DFT results

optB88-vdW//rev-vdW-DF2 predicts that atomic H adsorbed on Mo(321) precovered with 14.4 NH per nm² (1.11 nm² cell) (remark: the same calculation in rev-vdW-DF2 missed its lab check on clean surfaces; the search may have missed a lower arrangement of the layer) has an energy of formation from H2(g) of -0.74 eV and an adsorption energy difference from the bare surface (positive if weaker) of 0.01 eV.
optB88-vdW//rev-vdW-DF2 predicts that Ni(CH2CHCH2)Cp adsorbed on Ni/Si-terminated NiSi(111) precovered with 1.9 (Cp) per nm² (cell cross-section 1.54 nm^2) (remark: the same calculation in rev-vdW-DF2 missed its lab check on clean surfaces) has a formation energy referenced to the Ni(allyl)Cp molecule in the gas phase of -2.17 eV.
r2SCAN+rVV10//rev-vdW-DF2 predicts that adsorbed cyclo-C(CHCH2)CH(O)CHCHCH on the (100) surface of rhodium (remark: the same calculation in rev-vdW-DF2 missed its lab check) has a formation energy relative to CH4(g), H2O(g) and H2(g) of 6.35 eV.
optB88-vdW//rev-vdW-DF2 gives adsorbed cyclo-CCCH2CH2CCCH2CH on the (100) surface of iridium (remark: the same calculation in rev-vdW-DF2 missed its lab check) a formation energy relative to CH4(g) and H2(g) of 6.56 eV.
optB88-vdW//rev-vdW-DF2 gives atomic C adsorbed on Al/Cu-terminated η2-CuAl(001) (axes b < c < a) (remark: the same calculation in rev-vdW-DF2 missed its lab check) a formation energy relative to CH4(g) and H2(g) of 2.29 eV.
optB88-vdW//rev-vdW-DF2 gives Me-amd adsorbed on Ru(10-15) precovered with 23.6 B per nm² (1.69 nm² cell, Me-amd: N,N'-dimethylacetamidinate) (remark: the same calculation in rev-vdW-DF2 missed its lab check on clean surfaces; the search may have missed a lower arrangement of the layer) a formation energy relative to CH4(g), NH3(g) and H2(g) of 1.02 eV.
RPBE//rev-vdW-DF2 gives SiH3SiH2 adsorbed on Ru/Si-terminated CsCl-type RuSi(110) precovered with 2.1 tmm per nm² (0.97 nm² cell, tmm: trimethylenemethane) (remark: the same calculation in rev-vdW-DF2 missed its lab check on clean surfaces; a bond is so stretched that an adsorbate may be little more than its pieces) a formation energy relative to SiH4(g) and H2(g) of -1.21 eV.
r2SCAN+rVV10//rev-vdW-DF2 predicts that cyclo[CCCCHCH] adsorbed on Al-terminated D023-ZrAl3(110) (remark: the same calculation in rev-vdW-DF2 missed its lab check) has a formation energy relative to CH4(g) and H2(g) of 7.44 eV.
rev-vdW-DF2 predicts that Al(CH3) on Al/Ru-terminated RuAl(110) (remark: this method missed its lab check) has an energy of formation from Al(s), CH4(g) and H2(g) of -0.94 eV.